ωB97M-V/SMD//B3LYP-D4 run on Si–Ge bond oxidation in Si(GeH3)(SiH3)(OH)-GeH3 (SiGe model cluster) by aqueous HO2⁻, 3 further explicit waters, etchant at 1 mol/L, multistep oxidation (remark: this method missed its lab check; the change with temperature is unreliable; ωB97M-V's barriers for Ge and SiGe are far above those from measured etch rates) finished: Gibbs energy barrier at 80 °C (largest rise from the reactants or any minimum reached first) = 33.1 kJ/mol, log10 of the Eyring rate per bond in s⁻¹ (80 °C, 1 mol/L of etchant) = 8.0
RPBE-D3(0) on r²SCAN+rVV10 geometries run on one S atom on freestanding graphene with a single-ring hole passivated by 6 H atoms, one on each rim atom (remark: r2SCAN+rVV10 missed the one such barrier measured; partly strain, at r2SCAN+rVV10's lattice constant) finished: energy relative to the free atom (at the transition state for passing through) = -0.41 eV, energy relative to an adatom on the pristine sheet (at the transition state for passing through) = 0.20 eV
r²SCAN ΔSCF on r²SCAN+rVV10 geometries run on pristine (0001) facet of β-phase Si3N4, F atom (bonded to C; F-C 1.31 Å) of intact adsorbed octafluorocyclobutane, coverage 0.67 per nm² (remark: its lab check passed, but had no case like this; the surface is metastable, as it has a lower form; at best metastable, as a reacted form is lower) finished: core-level F 1s binding energy (from the vacuum level of the adsorbate-free surface, calibrated to one measured line) = 694.73 eV
LC-ωPBE-D3(BJ)/SMD//B3LYP-D4 run on cleavage of the Mo–O bond by aqueous HF2⁻ in the MoO2(OH)-OMoO2OH cluster model of MoO3, 2 further explicit waters, etchant at 1 mol/L, a path on which the metal first binds the new group (remark: this method missed its lab check; the metal has fewer neighbors than in many solids, so may react far more easily than its film; the metal may hold too few waters; ωB97M-V's barriers on metals are below measured ones; forms with a further bridge, which can be much lower, were left out) finished: Gibbs energy barrier at 25 °C (largest rise from the reactants or any minimum reached first) = 22.9 kJ/mol, log10 of the Eyring rate per bond in s⁻¹ (25 °C, 1 mol/L of etchant) = 8.8